{"formula": "rhombohedral tellurium disulfide (TeS2)", "sg": "R-3m", "case": "under biaxial strain of -3% in the (0001) plane, other dimensions fixed", "xc": "HSE06+D3", "lowest zone-center optical phonon frequency (negative if imaginary) [cm^-1]": -30.79}
{"formula": "orthorhombic LiMg3La2Pd4", "sg": "C222", "xc": "r²SCAN", "mean nearest-neighbour (NN) distance of lithium for a coordination number of 8 [Å]": 2.805}
{"formula": "triclinic In3AuO6", "sg": "P-1", "xc": "DD-RSH-CAM", "theoretical band-gap energy [eV]": 3.30}
{"formula": "rhombohedral LiIrSe2", "sg": "R-3m", "xc": "BEEF-vdW", "remark": "doubtful: the result may have an error that comes from the set-up or the analysis", "lowest zone-center optical phonon frequency (negative if imaginary) [cm^-1]": -138.2}
{"formula": "trigonal SrLaAg2Ge2", "sg": "P-3m1", "xc": "vdW-DF-cx", "remark": "doubtful: it relaxed to a cell whose proportions differ from the given one's by over 8%", "lowest zone-center optical phonon frequency (negative if imaginary) [cm^-1]": 47.43}
{"formula": "VNi2Si2", "sg": "I4/mmm", "xc": "HSE06", "DOS near EF (about ±0.2 eV) [states/eV per atom]": 0.250, "spin polarisation of the electronic states near the Fermi level [%]": -36.19, "C11 [GPa]": 131.7, "C12 [GPa]": 209.0, "C13 [GPa]": 140.4, "C33 [GPa]": 342.2}
{"formula": "tetragonal Rb2GaAlO4", "sg": "I-4", "xc": "r²SCAN", "atomic volume [Å³/atom]": 15.9}
{"formula": "W3MoSe8", "sg": "P-6m2", "case": "-2.4% biaxial strain in the (0001) plane", "xc": "PBE0", "theoretical minimum direct band gap [eV]": 2.757}
{"formula": "La2Zr2O5Te2", "sg": "I4/mmm", "case": "at 6 GPa", "xc": "LDA", "theoretical band-gap energy [eV]": 0.50}
{"formula": "orthorhombic W2Cu", "sg": "Fmmm", "xc": "PET-OMAD-S (machine-learned potential)", "B0 [GPa]": 242}
{"formula": "LaCo2PtAl2", "sg": "Cccm", "xc": "WC", "remark": "doubtful: it includes the strain energy of another functional's geometry", "energy of mixing ΔE_mix (reference states: LaPt3Al2 and LaCo3Al2, both in space group P6/mmm) [meV/atom]": -27.52}
{"formula": "Ag3Ga", "sg": "Pm-3m", "case": "-1.6% biaxial strain in the (111) plane", "xc": "LDA", "DOS near EF (about ±0.2 eV) [states/eV per atom]": 0.296, "average vF [10⁵ m/s]": 11.62, "strain energy per atom [meV/atom]": 5.410, "average in-plane stress (tensile positive) [GPa]": -3.383}
{"formula": "cubic dicalcium silicide (Ca2Si)", "sg": "Fm-3m", "case": "+4.5% axial strain along [001] at fixed cross-section", "xc": "rMGGAC", "theoretical minimum direct band gap [eV]": 0.817, "observed": "unstrained Ca2Si (Pnma): band gap = 0.9 eV (298 K)"}
{"formula": "TiCuAl6", "sg": "Fm-3m", "xc": "GGA-PBEsol", "B0 [GPa]": 107}
{"formula": "CsCl-type cobalt aluminide", "case": "biaxial ε∥ = +1%, (111) plane", "xc": "GGA-PBEsol", "DOS near EF (about ±0.2 eV) [states/eV per atom]": 0.504, "average vF [10⁵ m/s]": 3.022, "strain energy per atom [meV/atom]": 3.108, "average in-plane stress (tensile positive) [GPa]": 4.316}
{"formula": "trigonal dimolybdenum boride (Mo2B)", "sg": "P-31m", "xc": "HSE06", "θD from the mean sound velocity [K]": 581.2, "observed": "Mo2B (I4/mcm): Debye temperature = 478 K (calorimetric, low-temperature specific heat)"}
{"formula": "CuSnBi", "sg": "F-43m", "xc": "PET-OMat-S (machine-learned potential)", "B0 [GPa]": 56}
{"formula": "BaSrCu2Si2", "sg": "P-3m1", "xc": "r²SCAN", "DOS near EF (about ±0.2 eV) [states/eV per atom]": 0.654, "orientationally averaged unscreened plasma frequency [eV]": 4.700, "intraband plasma frequency ωp (E ∥ ab) [eV]": 5.676, "ωp ∥ c [eV]": 1.349, "(ρλ)_avg over directions [10⁻¹⁶ Ω m²]": 12.90, "basal-plane resistivity scaling figure of merit (ρ0λ) [10⁻¹⁶ Ω m²]": 9.157}
{"formula": "cubic Sr2ScRuO6", "sg": "Fm-3m", "xc": "MACE-MPA-0 (machine-learned potential)", "remark": "not the ground state", "B0 [GPa]": 150}
{"formula": "rhombohedral RbK2ScCl6", "sg": "R-3", "case": "+1.5% axial strain along [11-20] at fixed cross-section", "xc": "DD-PBE0", "theoretical minimum direct band gap [eV]": 8.243}
{"formula": "Heusler Co2MnSb", "case": "at 6 gigapascals", "xc": "r²SCAN+SOC", "theoretical band-gap energy [eV]": 0.00}
{"formula": "orthorhombic YTiB4", "sg": "Immm", "xc": "r²SCAN", "atomic volume [Å³/atom]": 10.3}
{"formula": "rhombohedral HgZn2S3", "sg": "R3m", "xc": "GGA-PBEsol", "remark": "doubtful", "average high-frequency dielectric constant": 7.471, "Tr(κL)/3 at 300 K [W m-1 K-1]": 2.677, "phonon thermal conductivity κph in the plane normal to c at 300 K [W m-1 K-1]": 3.295, "phonon thermal conductivity along the c-axis at 300 K [W m-1 K-1]": 1.443, "orientation-averaged phonon thermal conductivity at 300 K for isotopically pure material [W m-1 K-1]": 2.764, "orientationally averaged refractive index in the long-wavelength limit": 2.733}
{"formula": "tetragonal TiAu2Cu", "sg": "P4/mmm", "xc": "mBEEF", "DOS near EF (about ±0.2 eV) [states/eV per atom]": 0.470, "average vF [10⁵ m/s]": 5.447, "spin polarisation of the electronic states near the Fermi level [%]": 22.00, "largest on-site spin moment [μB]": 0.692}
{"formula": "tetragonal scheelite BiVO4", "sg": "I41/a", "case": "-1.5% biaxial strain in the (110) plane", "xc": "GGA-PBEsol", "strain energy per atom [meV/atom]": 3.765, "average in-plane stress (tensile positive) [GPa]": -3.187}
{"formula": "HfTaSnSe6", "sg": "P3m1", "xc": "rVV10", "C33 [GPa]": 43.62, "C44 [GPa]": 10.30, "ν (Hill average)": 0.257}
{"formula": "monoclinic As4Se5", "sg": "P2_1/m", "xc": "r²SCAN+D3(BJ)", "average electron effective mass [m₀]": 0.53}
{"formula": "VGa2F4", "sg": "I4/mmm", "xc": "MACE-MPA-0 (machine-learned potential)", "B0 [GPa]": 47}
{"formula": "Nb2AuC", "sg": "R-3m", "case": "+1% biaxial strain in the (10-10) plane", "xc": "HSE06", "theoretical band-gap energy [eV]": 0.00}
{"formula": "rhombohedral cesium bromide (CsBr)", "sg": "R3m", "xc": "SCAN+rVV10", "atomic volume [Å³/atom]": 46.9}
{"formula": "orthorhombic Al2NP", "sg": "Pmn2_1", "case": "biaxial ε∥ = -2%, (001) plane", "xc": "HSE06", "theoretical band-gap energy [eV]": 1.05}
{"formula": "trigonal K3LuBi2O8", "sg": "P-3m1", "xc": "HSE06", "theoretical band-gap energy [eV]": 3.04}